DFT-HSE06 predicts that Na4Li11Nb5O20 in P2/c has an average volume per atom of 10.0 Å³ per atom.
DFT-r2SCAN predicts that the La-Mn-Ni compound La<sub>2</sub>MnNi<sub>9</sub> in Cmmm has a formation energy per atom of -0.24 eV/atom.